First-principles data

Crystal	Case	Theory	Remark	Result
amorphous indium gallium zinc oxide with an atomic ratio of In:Ga:Zn = 2:1:1	O atom (neighbours Zn at 2.00 Å (which has 4 O), Zn at 2.05 Å (4 O), In at 2.06 Å (5 O), Zn at 2.11 Å (4 O)), defect-free, melt-quenched sample 3, broadened by 1 eV, energy scale aligned to the experimental peak of ZnO	LAK with a full core hole on r2SCAN geometries	such values missed their lab check; a learned potential made the glass	rising-edge energy at 0.25 Mb in the O K-edge absorption spectrum 531.18 eV; O K-edge XAS intensity-weighted average energy (IWAE, 528–548 eV) 538.15 eV; O K-edge XAS peak position (only peak) 535.1 eV
amorphous In-Ga-Zn oxide (In:Ga:Zn = 1:3:2)	Ga atom (neighbours O at 1.81, 1.81, 1.85 and 1.94 Å; nearest metal Ga at 2.99 Å; 1.97 Å from the defect) at an O vacancy (charge +2; the missing O was bonded to 2 In and 1 Ga; nearest metals Ga at 2.0 Å, Ga at 2.4 Å, In at 2.4 Å, In at 3.0 Å and Ga at 3.0 Å)	r2SCAN	such values missed their lab check; a learned potential made the glass; includes a lasting rearrangement of the glass	⁷¹Ga C_Q 18.6 MHz; quadrupolar asymmetry 0.34
AlMe3 adsorbed on AlN(10-10), with one OH on each top Al and one H on each top N	1.08 intact molecules per nm²	RPBE-D3//r2SCAN+rVV10	not checked against measurements; the surface is metastable, as it has a lower form	E_ads (vs. ½ Al2Me6) -0.74 eV
Mo(cyclo[C(CHCH3)CHCHCHCH]) adsorbed on Mo(110)	-	rev-vdW-DF2	-	minimum Mo-Mo bond length between adsorbate and surface 2.40 Å; shortest C–Mo bond length between adsorbate and surface 2.15 Å; maximum C-C bond length within the adsorbate 1.52 Å; Mo-C bond length of the adsorbed species 2.50 Å